DFT results

crystal; space group; case; theory; net spin magnetization integrated over the cell [μB]; largest atomic spin magnetic moment [μB]
Ca2VMnO7; Cm, #8; neutral vacant O site (site 2 of 5), 33 atoms per supercell; r2SCAN meta-GGA; 8; 2.363
CsBiNb2O7; Pmc21, #26; neutral vacant Cs site, 44 atoms per supercell; vdW-DF-cx; 0.982; 0.145